First-principles data

## Ba₂MnNpS₆ [C2/m]
HSE06 results
calculated electronic band gap: 0.31 eV

## AcGaSe₂ [P2₁/m]
HSE06 results
calculated electronic band gap: 2.28 eV

## Cu₃Ag [P2₁/m]
r2SCAN results
calculated electronic band gap: 0.00 eV

## CaBiO₂Cl [P2₁/m]
HSE06 results
calculated electronic band gap: 4.64 eV

## NaCePo₂ [R3̄m]
HSE06 results
calculated electronic band gap: 1.81 eV

## Ti2FeAl [P4/mmm]
r2SCAN results
calculated electronic band gap: 0.00 eV

## Sr₈MgAu₂ [C2/m]
r2SCAN results
calculated electronic band gap: 0.00 eV

## SrMg₆Zn₃ [P2₁/m]
r2SCAN results
calculated electronic band gap: 0.00 eV

## Li₂Ba₂ThSe₅ [C2/m]
HSE06 results
calculated electronic band gap: 2.15 eV

## CsLiPtBr₆ [P312]
HSE06 results
calculated electronic band gap: 2.84 eV

## HgInS [C2/m]
HSE06 results
calculated electronic band gap: 1.15 eV

## AcCm₃N₄ [Amm2]
HSE06 results
calculated electronic band gap: 0.00 eV

## Li₂O [Pnma]
HSE06 results
calculated electronic band gap: 7.48 eV
experiment: Li2O (Fm-3m): band gap 8.0 eV (single crystal)

## CsCdCrCl₆ [P312]
r²SCAN+U+rVV10 results
calculated electronic band gap: 3.07 eV

## Fe₇RhN₂ [Fm3̄m]
r2SCAN results
calculated electronic band gap: 0.00 eV

## Pu₂ClF₄ [R3̄m]
HSE06 results
calculated electronic band gap: 0.11 eV

## Li6MnS4 [P42/nmc]
HSE06 results
calculated electronic band gap: 3.87 eV

## Cu₄(PO₄)₃ [C2/c]
HSE06 results
calculated electronic band gap: 0.00 eV

## TbP₅O₁₄ [P2₁/c]
HSE06 results
remark: 4f levels left out
calculated electronic band gap: 7.53 eV

## CrTi₂S₆ [C2/m]
HSE06 results
calculated electronic band gap: 0.00 eV

## Na₃MnTi₂S₆ [P1̄]
HSE06 results
calculated electronic band gap: 1.26 eV

## Rb₄K₂BiSb [P6̄m2]
HSE06 results
calculated electronic band gap: 0.58 eV

## CeB₂O₄F [Pbca]
HSE06 results
calculated electronic band gap: 4.66 eV

## SrNb6O16 [Amm2]
HSE06 results
calculated electronic band gap: 3.13 eV